Within optB88-vdW, Ga$_{3}$Li$_{3}$Pd$_{2}$PtZr$_{3}$ (Imm2) (remark: doubtful) is found to have a hole mass (harmonic mean over directions) of 0.845 m_e.
Within MN15-L, Rb2PdO2 (Immm) is found to have a hole mass (harmonic mean over directions) of 1.776 m_e.
CsSeTeY (R3m) was studied in DFT-PBEsol (remark: doubtful), where its hole mass (harmonic mean over directions) equals 0.423 m_e.
AgBSSe (Cc) was studied in vdW-DF3-opt1, where its hole mass (harmonic mean over directions) equals 0.625 m_e and its energy of mixing from AgBS2 and AgBSe2 in the C2/c structure equals 1.596 meV/atom.
AlGa$_{5}$N$_{6}$ (C222) was studied in DFT-r2SCAN, where its hole mass (harmonic mean over directions) equals 0.445 m_e.
Within DFT-r2SCAN, Ga2AlP2N (I-4m2) is found to have a hole mass (harmonic mean over directions) of 0.302 m_e.
Within DFT (LDA), In2AlPSb2 (Cm) (remark: doubtful: the gap is so narrow that the bands may be inverted) is found to have a hole mass (harmonic mean over directions) of 0.070 m_e.
Cl$_{4}$CsOTa (C2) was studied in DFT-PBEsol (remark: doubtful), where its hole mass (harmonic mean over directions) equals 2.126 m_e.
Within DFT-HSE06, Ag$_{2}$F$_{5}$OP (Imm2) (remark: doubtful) is found to have a hole mass (harmonic mean over directions) of 8.591 m_e.
Gd5ScTeO12 (P1) was studied in DFT-r2SCAN (remark: doubtful), where its hole mass (harmonic mean over directions) equals 2.256 m_e.
Within MS-PBEl, AgBSiO4 (I-4) (remark: doubtful) is found to have a hole mass (harmonic mean over directions) of 3.661 m_e.
Na2Be2PAs (P-6m2) was studied in rSCAN, where its hole mass (harmonic mean over directions) equals 0.360 m_e.
Cu4TiTe4 (I-42m) was studied in DFT (LDA) (remark: doubtful), where its hole mass (harmonic mean over directions) equals 0.837 m_e.
Within r2SCAN+D3(BJ)-ATM, B$_{2}$InLuO$_{6}$ (R$\bar{3}$) is found to have a hole mass (harmonic mean over directions) of 1.516 m_e.
Within TASK, LiZnPO4 (I-4) is found to have a hole mass (harmonic mean over directions) of 2.894 m_e.
Cs2TiIBr4Cl (I4mm, No. 107) was studied in r2SCAN+D3(BJ)-ATM, where its hole mass (harmonic mean over directions) equals 0.837 m_e, its highest zone-centre vibration of the computed cell equals 314.9 cm⁻¹ and its energy of mixing from Cs2TiBr4Cl2 and Cs2TiI2Br4 in the I4/mmm structure equals 5.767 meV/atom.